Calculated properties

formula & space group & system & method & remark & result \\
\hline
zircon-type ZrSiO4 & - & Al_Si, charge 0, spin 1/2, about Cs symmetry, nucleus: O with 1 Si at 1.63 Å and 2 Zr at 2.13 to 2.31 Å, 2.8 Å from the atom with the most spin, mean of 2 alike & PBEsol on HSE06 geometries & a lower, rearranged state exists & isotropic ¹⁷O hyperfine coupling a -2.44 MHz; axial ¹⁷O hyperfine coupling b (A∥ = a + 2b) -6.57 MHz; quadrupole coupling eQVzz/h of ¹⁷O 2.23 MHz; net spin on the atom (in its Voronoi cell) 0.041 electrons \\
m-HfO2 & - & Se_O, charge -1, spin 1/2, on the O site with 3 Hf at a mean 2.08 Å, about C1 symmetry, nucleus: O with 3 Hf at 2.03 to 2.18 Å, 2.18 Å from the atom with the most spin & DFT-HSE06 & - & isotropic ¹⁷O hyperfine coupling a -2.89 MHz; axial ¹⁷O hyperfine coupling b (A∥ = a + 2b) -2.36 MHz; quadrupole coupling eQVzz/h of ¹⁷O 1.81 MHz; field-gradient asymmetry η 0.75; net spin on the atom (in its Voronoi cell) 0.051 electrons; net p spin on the atom (in its PAW sphere) 0.003 electrons \\
alpha-Al2O3 & No. 167 & Pd_Al, charge 0, spin 1/2, about C1 symmetry, nucleus: O with 3 Al at 1.82 to 1.96 Å and 1 Pd at 2.14 Å, 2.14 Å from the atom with the most spin & DD-PBE0 on HSE06 geometries & - & isotropic ¹⁷O hyperfine coupling a -77.9 MHz; axial ¹⁷O hyperfine coupling b (A∥ = a + 2b) -25.3 MHz; quadrupole coupling eQVzz/h of ¹⁷O 2.32 MHz; net spin on the atom (in its Voronoi cell) 0.141 electrons \\
hafnon (HfSiO4) & - & P_Si–Ti_Hf complex, charge -1, spin 1, about Cs symmetry, nucleus: O with 1 P at 1.51 Å and 1 Hf at 2.13 Å, 2.73 Å from the atom with the most spin & PBEsol on HSE06 geometries & - & isotropic ¹⁷O hyperfine coupling a -16.5 MHz; axial ¹⁷O hyperfine coupling b (A∥ = a + 2b) -0.87 MHz; quadrupole coupling eQVzz/h of ¹⁷O -5.58 MHz; net spin on the atom (in its Voronoi cell) 0.025 electrons \\
InGaZnO4 & P2/m & Au on Ga's site, Ga and Zn ordered in rows, charge -1, spin 1/2, about Cs symmetry, nucleus: O with 2 Zn at 1.90 Å, 1 Ga at 1.94 Å and 1 Au at 2.35 Å, 2.35 Å from the atom with the most spin & DFT-HSE06 & - & isotropic ¹⁷O hyperfine coupling a -28.9 MHz; axial ¹⁷O hyperfine coupling b (A∥ = a + 2b) -10.3 MHz; quadrupole coupling eQVzz/h of ¹⁷O 0.78 MHz; field-gradient asymmetry η 0.70; net spin on the atom (in its Voronoi cell) 0.058 electrons; net s spin on the atom (in its PAW sphere) 0.004 electrons \\
hexagonal La2O3 & - & Zr_La, charge 0, spin 1/2, about Cs symmetry, nucleus: O with 1 Zr at 2.17 Å and 3 La at 2.47 to 2.59 Å, 2.17 Å from the atom with the most spin & DFT-HSE06 & this charge is never the stable one & isotropic ¹⁷O hyperfine coupling a -12.2 MHz; axial ¹⁷O hyperfine coupling b (A∥ = a + 2b) -1.58 MHz; quadrupole coupling eQVzz/h of ¹⁷O -0.67 MHz; field-gradient asymmetry η 0.10; net spin on the atom (in its Voronoi cell) 0.018 electrons; net s spin on the atom (in its PAW sphere) 0.001 electrons \\
beta-Ga2O3 & No. 12 & K_Ga, charge +2, spin 2, on the Ga site with 4 O at a mean 1.84 Å, about C1 symmetry, nucleus: O with 2 Ga at 1.85 to 1.87 Å and 1 K at 2.29 Å, 3.77 Å from the atom with the most spin & DFT-HSE06 & a lower, rearranged state exists; the ground state is unsure & isotropic ¹⁷O hyperfine coupling a -16.8 MHz; axial ¹⁷O hyperfine coupling b (A∥ = a + 2b) -25.3 MHz; net spin on the atom (in its Voronoi cell) 0.635 electrons; net s spin on the atom (in its PAW sphere) 0.013 electrons; net p spin on the atom (in its PAW sphere) 0.534 electrons \\
B1 MgO & - & F_O–V_Mg complex, charge +2, spin 3/2, about C2v symmetry, nucleus: O with 6 Mg at 2.08 to 2.14 Å, 5.12 Å from the atom with the most spin, mean of 2 alike & DFT-HSE06 & HSE06, which gave the structure, may spread the hole too far & isotropic ¹⁷O hyperfine coupling a -0.68 MHz; axial ¹⁷O hyperfine coupling b (A∥ = a + 2b) -1.77 MHz; quadrupole coupling eQVzz/h of ¹⁷O -0.76 MHz; field-gradient asymmetry η 0.49; net spin on the atom (in its Voronoi cell) 0.029 electrons; net s spin on the atom (in its PAW sphere) 0.001 electrons \\
monoclinic ZrO2 & No. 14 & La_Zr–Sc_Zr complex, charge -1, spin 1/2, about C1 symmetry, nucleus: O with 1 O at 2.12 Å, 3 Zr at 2.18 to 2.21 Å and 1 Sc at 2.66 Å, 2.12 Å from the atom with the most spin & r2SCAN on HSE06 geometries & this charge is never the stable one; in a test radical the isotropic part was over 25% off the all-electron value & isotropic ¹⁷O hyperfine coupling a -97.3 MHz; axial ¹⁷O hyperfine coupling b (A∥ = a + 2b) -73.6 MHz \\
rutile TiO2 & No. 136 & Al_Ti–H_i complex, charge +1, spin 1/2, about C1 symmetry, nucleus: O with 1 Al at 1.94 Å and 2 Ti at 2.14 to 2.16 Å, with the most spin & PBEsol on HSE06 geometries & - & isotropic ¹⁷O hyperfine coupling a -22.1 MHz; axial ¹⁷O hyperfine coupling b (A∥ = a + 2b) -80.0 MHz; quadrupole coupling eQVzz/h of ¹⁷O -7.12 MHz; net spin on the atom (in its Voronoi cell) 0.549 electrons \\
ordered Hf0.5Zr0.5O2 & No. 7 & Al_Zr–C_O complex, polar orthorhombic phase, Hf and Zr in alternate (001) planes, charge 0, spin 1/2, on the O site with 1 Hf and 2 Zr at a mean 2.11 Å, about C1 symmetry, nucleus: O with 1 Zr at 2.03 Å and 2 Hf at 2.04 to 2.12 Å, 3.07 Å from the atom with the most spin & r2SCAN on HSE06 geometries & in a test radical the isotropic part was over 25% off the all-electron value & isotropic ¹⁷O hyperfine coupling a -11.0 MHz; axial ¹⁷O hyperfine coupling b (A∥ = a + 2b) -1.98 MHz \\
rutile SnO2 & No. 136 & N_O–Sb_Sn complex, charge +1, spin 1/2, about Cs symmetry, nucleus: O with 3 Sn at 2.06 to 2.08 Å, 2.94 Å from the atom with the most spin, mean of 2 alike & DD-PBE0 on HSE06 geometries & - & isotropic ¹⁷O hyperfine coupling a -1.75 MHz; axial ¹⁷O hyperfine coupling b (A∥ = a + 2b) -2.43 MHz; quadrupole coupling eQVzz/h of ¹⁷O 6.56 MHz; net spin on the atom (in its Voronoi cell) 0.012 electrons \\